Mo (molybdenum) (space group #229), Sn_Mo at the 71° mixed 1/2⟨111⟩ dislocation, slip vector 1/2⟨111⟩ on (110), line sense along ⟨111⟩, one defect per 8.1 Å of dislocation length
functional: RPBE on PBEsol geometries
remark: the same calculation in r2SCAN missed its lab check in other metals
defect–dislocation interaction energy, with attraction counted as positive: 0.90 eV

Si (space group Fd-3m), Ge on Si's site at the 90° Shockley partial, Burgers vector 1/6⟨112⟩, line along ⟨110⟩, glide plane (111), core structure: glide set, with the double-period reconstruction, one defect per 15.4 Å of line
functional: r²SCAN
remark: this method missed its lab check
defect–dislocation interaction energy at defect charge q = 0, with attraction counted as positive: 0.09 eV

GaAs (gallium arsenide) (space group #216), Si_Ga at the As core of the 30° Shockley partial dislocation, Burgers vector 1/6⟨112⟩, line along ⟨110⟩, glide plane (111), core structure: glide set, with its core atoms paired along the line, one defect per 16.0 Å of line
functional: r²SCAN
remark: this method missed its lab check in Si; includes the potential of a charged line, which depends on the cell
segregation energy to the dislocation with E$_F$ at VBM + 0.1 eV, sign chosen so that positive means attraction: 0.07 eV
segregation energy to the dislocation with E$_F$ at VBM + 0.65 eV, sign chosen so that positive means attraction: 0.53 eV

SiC (silicon carbide) (space group #186), interstitial Si at the core of the basal 30° Shockley partial dislocation with C core atoms, 4H polytype, Burgers vector 1/3⟨1-100⟩, line along ⟨11-20⟩, glide plane (0001), core structure: glide set, with its core atoms paired along the line, one defect per 12.3 Å of line
functional: dielectric-dependent r2SCAN hybrid on r2SCAN geometries
remark: the same calculation in r2SCAN missed its lab check in Si; the core shifts or is rebuilt, so it depends on the defects' spacing
binding energy to the dislocation (positive = attractive) for a mid-gap Fermi level, charge state 0 at the core and +2 in the bulk: 6.33 eV